Compound; Symmetry; Case; Functional; Remark; Result
fcc Sn; -; -2.4% uniaxial strain along [111]; RPBE+SOC; -; "DOS within ~0.2 eV of E_F 0.525 states/eV per atom; Fermi velocity averaged over the Fermi surface 14.87 10⁵ m/s"
ordered In0.5Ga0.5Se; No. 164; +2.4% biaxial strain in the (0001) plane; PBE+D3(BJ); -; lowest Γ-point phonon frequency excluding acoustic modes (imaginary reported as negative) 19.86 cm-1
WAgKCl6; No. 216; -; SevenNet-0 (machine-learned potential); without LO-TO splitting; highest phonon wavenumber at q = 0 (without LO–TO splitting) 332 cm-1
ordered HfGe0.5Si0.5O4; No. 12; -; mBJ; -; electron band mass 0.50 m₀
TiSiO4; P2; -; HSEsol; -; calculated E_g^dir 5.491 eV
ordered Sn0.375Ge0.375Si0.25; No. 156; at 1.5 GPa; DFT (PBE); -; atomic volume 26.5 Å³/atom
CsCl-type AuLi; No. 221; -; DFT (PBEsol); -; DOS within ~0.2 eV of E_F 0.251 states/eV per atom
ZnMnTe2; No. 166; +2.4% uniaxial strain along [0001]; DFT (PBEsol); -; "lattice parameter a 3.852 Å; c-axis lattice parameter 20.73 Å; crystal density 7.025 g cm⁻³; nearest-neighbor distance averaged over all atoms 2.782 Å; shortest Mn–neighbor distance in the first coordination shell 2.748 Å; maximum first-shell bond length around manganese 2.748 Å"
RuPtGeSi; No. 31; -; r2SCAN meta-GGA; -; calculated energy band gap 0.00 eV
Au5HBr4; No. 139; -; rVV10; -; formation energy -0.04 eV atom⁻¹
ZrPtP2; No. 129; -; r2SCAN meta-GGA; -; atomic volume 16.2 Å³/atom
Sr2Ga3Al5; P2; at 1 GPa; PET-OMat-S (machine-learned potential); -; atomic volume 21.6 Å³/atom